Calculated properties

1. Ni substituting for Al at the coincidence interface of NiAl(110) with bcc Ta(110), 1 antisite/0.70 nm², supercell matching 2:3 surface cells, rotation θ = 0°, ε(Ta) = 0.1%, 0.1%: PBEsol (remark: the same calculation in r2SCAN missed its lab check; an idealized interface, with no sites tried inside the Ta; the conductor would break within itself first) Rice-Wang change in the work of separation per antisite atom (negative if embrittling) (antisite atom on the Ta fracture surface) 1.71 eV
2. HF₂⁻-induced splitting of the Si–N bond of the water-solvated silicon nitride cluster Si(NH₂)₂(OH)-N(SiH₃)₂, 1 M etchant, 3 more waters treated explicitly, associative channel: ωB97M-V/C-PCM//B3LYP-D4 (remark: this method missed its lab check; probably overstates the barrier, as another protonated group would leave first; ωB97M-V's Si-N barriers are far below those from measured etch rates) Gibbs energy barrier at 25 °C (largest rise from the reactants or any minimum reached first) 64.2 kJ/mol, log10 of the Eyring rate per bond in s⁻¹ (25 °C, 1 mol/L of etchant) 1.6
3. SnF₄(001) surface, reaction Sn* + F* + HCOOH(g) → Sn(HCOO)* + HF(g) at a top Sn atom (originally bonded to 6 F), in-plane supercell area: 1.65 nm2: HSE06-D3(BJ)//r2SCAN+rVV10 (remark: not checked against measurements) reaction energy of the ligand's uptake 0.12 eV
4. CH₃C(CH)CH₃(a) → CH₃C(C)CH₃(a) + H(a) on the Mo(110) facet: rev-vdW-DF2 (remark: this method missed its lab check) activation barrier from the adsorbed reactant 0.43 eV
5. isolated neutral In–Sn atom pair, lowest-energy electronic solution found, classical scattering integral over the repulsive part of the pair potential, energy as ECM: scalar-relativistic r2SCAN (remark: not checked against measurements) momentum-transfer cross section (at 100 eV) 5.44 Å², momentum-transfer cross section (at 300 eV) 3.58 Å², momentum-transfer cross section (at 1000 eV) 2.02 Å², momentum-transfer cross section (at 3000 eV) 1.10 Å²
6. MeSH adsorbed on amorphous SiO2 with 4.1 Si-CH3 per nm², intact molecule, surface coverage 0.69 nm^-2: r2SCAN+rVV10 (remark: one small patch, and a learned potential made the glass) shortest nonbonded distance from adsorbate H to surface O 2.46 Å, largest change in S-H bond length on adsorption 0.003 Å, largest change in C-H bond length on adsorption -0.002 Å, largest change in S-C bond length on adsorption 0.001 Å
7. a free-standing (110) film of 8 cation layers cut from polar orthorhombic (Pca21) ZrO2, polar axis c, with 3 HCl taken up on each face per 37 Å² cell: r2SCAN+rVV10 (remark: not checked against measurements; sensitive to the arrangement of H; the k-mesh can miss a band edge) electron affinity (from the bulk band edge, mean of both faces) 4.28 eV
8. gaseous AlCpH2, name: (cyclopentadienyl)dihydridoaluminium: PBE0-D3(BJ)//ωB97X-D3(BJ) (remark: not checked against measurements; the ion is at best metastable) adiabatic electron affinity (the anion is rearranged) 0.22 eV, anion vertical detachment energy (the anion is rearranged) 1.29 eV